Simulation summary

r2SCAN+rVV10 gives rhombohedral Ga2CaSi2As2 [R-3m] a volume of 21.8 Å³/atom.
PBEsol against the same mixture relaxed again gives tetragonal Ga2BeGeN4 [P-42m] (compare: mixture) an energy in PBEsol above the mixture of its competing phases of 31 meV per atom.
Boltzmann equation in r2SCAN+rVV10 predicts that BaPdS2 [Cmcm] has a share of the lattice thermal conductivity that is tunnelling between modes at 300 K by the Boltzmann equation in r2SCAN of 4.88 %, a ratio of the best direction's lattice thermal conductivity to the worst's at 300 K by the Boltzmann equation in r2SCAN of 1.54, a lattice thermal conductivity in its worst direction at 300 K by the Boltzmann equation in r2SCAN of 1.89 W/(m K), a mean width of the phonons, as a share of their frequency, at 300 K by the Boltzmann equation in r2SCAN of 2.30 % and a mean lattice thermal conductivity at 300 K by the Boltzmann equation in r2SCAN of 2.23 W/(m K).
phonons alone in r2SCAN, at 300 K gives monoclinic Pt5Ge2 [C2/c] a mean free path of electrons at 300 K in r2SCAN of 5.1 nm.
GGA-PBEsol predicts that Li5Sc2Ti6C3 [R-3m] has a magnetic moment of 0.00 μB/atom.
r2SCAN+rVV10 gives rhombohedral Ge4Te3S [R-3m] a volume of 26.9 Å³/atom.
r²SCAN predicts that monoclinic AlBe2LiS4 [Pc] has a volume of 16.8 Å³/atom.
r²SCAN predicts that tetragonal GaZn2LiO4(112) surface [I-42m] has a surface energy of 1.42 J/m2.
r²SCAN predicts that the (100) surface of BaSr7Ga4Nb4O24 [P-4] has a surface energy of 1.40 J/m2.
r²SCAN gives orthorhombic Sc2GeS5(010) surface [Imm2] (remark: may be polar) a surface energy of 1.22 J/m2.
r2SCAN+rVV10 predicts that trigonal Pt2GeS6 [P-31m] has a density of 6.18 g/cm³, an energy above competing phases of -28 meV/atom and a cohesive energy of 4.32 eV/atom.
r²SCAN predicts that the (110) surface of NbB12 [Fm-3m] (another cut) has a surface energy of 2.50 J/m2.
r2SCAN, from the optical spectrum gives rhombohedral SnIn3O6 [R3] a plasma energy of the free electrons of 3.44 eV.
PBE0 gives orthorhombic NaAlC2N4 [Pnma] a band gap by PBE0 of 6.25 eV.
r²SCAN gives rhombohedral Sc2Li2CO2 [R-3m] a formation energy of -2.06 eV/atom.
a model fitted to full electron-phonon transport (PBEsol, on bands fitted to HSE06's, with spin-orbit coupling) predicts that zinc-blende BeTe (carriers: holes) has a best power factor with holes, as a mean over directions, by a model fitted to full matrix elements of 27 μW/(cm K²).
r²SCAN predicts that RbZn2Sb2 [Pnma] has a bulk modulus of 39 GPa.
r²SCAN predicts that AgGaSi2P4 [I-4] (temperature: 300, grain: 50) has a lattice thermal conductivity along c at 300 K by the Boltzmann equation in r2SCAN of 14.37 W/(m K) and a share of the lattice thermal conductivity in r2SCAN at 300 K that is left in grains of 50 nm of 24 %.
HSE06, with r2SCAN's spin-orbit correction predicts that cubic Mo2HfO8 [P2_13] (wavelength: 213, thickness: 1000, diameter: 30, bias: 2, gap: HSE06, bands: semilocal) has a calculated band gap in the photodiode of 4.98 eV.
r2SCAN+U predicts that tetragonal MoGaO4 [I4_1md] has a density of 5.99 g/cm³ and an energy above competing phases of 20 meV/atom.
r2SCAN+rVV10 gives Te3S [P3121] a bulk modulus of 23 GPa.
r²SCAN predicts that tetragonal Pd4Zn7MgO12 [P-4m2] has a shear modulus of 36 GPa and a Young's modulus of 102 GPa.
r2SCAN+rVV10 predicts that orthorhombic CH2BN(021) surface [Pmm2] (remark: may be polar) has a surface energy of 2.16 J/m2.
r²SCAN gives tetragonal Hf2MgLuN4 [I-4m2] a density of 10.85 g/cm³, an energy above competing phases of 30 meV/atom, a cohesive energy of 6.57 eV/atom and a states at Fermi level of 0.15 per eV per atom.
r²SCAN gives monoclinic Ni3SiO5 [C2/m] a largest atomic moment of 1.59 μB, a magnetisation of 0.00 T and a lead of parallel spins over the best other order of -107 meV per magnetic atom.
r²SCAN gives orthorhombic NiCu3O6(221) surface [Cmmm] a surface energy of 0.96 J/m2.
Boltzmann equation in r2SCAN predicts that monoclinic Os4ThAs10P2 [C2/m] (temperature: 300) has a mean lattice thermal conductivity at 300 K by the Boltzmann equation in r2SCAN of 5.79 W/(m K), a lattice thermal conductivity in its worst direction at 300 K by the Boltzmann equation in r2SCAN of 5.28 W/(m K), a ratio of the best direction's lattice thermal conductivity to the worst's at 300 K by the Boltzmann equation in r2SCAN of 1.24, a mean width of the phonons, as a share of their frequency, at 300 K by the Boltzmann equation in r2SCAN of 0.70 % and a share of the lattice thermal conductivity that is tunnelling between modes at 300 K by the Boltzmann equation in r2SCAN of 2.28 %.
Boltzmann equation in r2SCAN predicts that monoclinic Ti2K2Cs4O7 [P2_1/c] (temperature: 300) has a mean lattice thermal conductivity in r2SCAN at 300 K of 0.58 W/(m K), a lattice thermal conductivity in its worst direction at 300 K by the Boltzmann equation in r2SCAN of 0.53 W/(m K), a ratio of the best direction's lattice thermal conductivity to the worst's at 300 K by the Boltzmann equation in r2SCAN of 1.17, a mean width of the phonons, as a share of their frequency, at 300 K by the Boltzmann equation in r2SCAN of 6.82 % and a share of the lattice thermal conductivity that is tunnelling between modes at 300 K by the Boltzmann equation in r2SCAN of 42.45 %.
r²SCAN predicts that hexagonal Hf2B2N [P-6m2] has a formation energy of -1.34 eV/atom.
r²SCAN gives cubic CuCsTeSe3 [P2_13] a magnetic moment of 0.00 μB/atom.
r²SCAN predicts that Ti2NbO6 [I41/amd] has a density of 4.37 g/cm³, an energy above competing phases of 19 meV/atom, a cohesive energy of 6.78 eV/atom and a states at Fermi level of 0.29 per eV per atom.
r²SCAN predicts that trigonal V2TiSr3O9(01-12) surface [P-3m1] has a work function of 3.30 eV.